Computed values

We ran DFT (r2SCAN) on CaPd3Ge in P4mm and found that its out-of-plane (c-axis) ρλ product is 16.75 10⁻¹⁶ Ω m².
We ran DFT (r2SCAN) on AgLa2Y in I-4m2 (on the lattice of MgLa2Y) and found that its out-of-plane (c-axis) ρλ product is 12.67 10⁻¹⁶ Ω m².
When tetragonal intermetallic MgCd2Sn in P4/mmm is calculated with DFT (r2SCAN), the out-of-plane (c-axis) ρλ product is 8.026 10⁻¹⁶ Ω m².
When Y3PtZn2 in P-3m1 (on the lattice of Sc3PtZn2) is calculated with DFT (r2SCAN), the out-of-plane (c-axis) ρλ product is 16.91 10⁻¹⁶ Ω m².
When tetragonal ordered MgGe0.5Sn0.5 in I4/mmm is calculated with DFT (r2SCAN), the out-of-plane (c-axis) ρλ product is 10.88 10⁻¹⁶ Ω m².
When hexagonal intermetallic TiRu5 in P-62m is calculated with DFT (r2SCAN), the out-of-plane (c-axis) ρλ product is 6.209 10⁻¹⁶ Ω m².
We ran DFT (r2SCAN) on NbW4 in I4/mmm and found that its out-of-plane (c-axis) ρλ product is 14.44 10⁻¹⁶ Ω m².
We ran DFT (r2SCAN) on trigonal La3Sb2Te in P-3m1 (fixed Y3Sb2Te cell) and found that its out-of-plane (c-axis) ρλ product is 24.73 10⁻¹⁶ Ω m².
When tetragonal intermetallic HfRh2Ga in I4/mmm is calculated with DFT (r2SCAN), the out-of-plane (c-axis) ρλ product is 5.886 10⁻¹⁶ Ω m².
When tetragonal titanium niobium tungsten nitride (Ti2NbWN2) in P4mm is calculated with DFT (r2SCAN), the out-of-plane (c-axis) ρλ product is 44.65 10⁻¹⁶ Ω m².
We ran DFT-PBEsol on hexagonal intermetallic CaGa2 in P63/mmc and found that its out-of-plane (c-axis) ρλ product is 94.75 10⁻¹⁶ Ω m².
When MgZn5 in P-6m2 (on the lattice of MgAl5) is calculated with DFT-PBEsol, the out-of-plane (c-axis) ρλ product is 6.826 10⁻¹⁶ Ω m².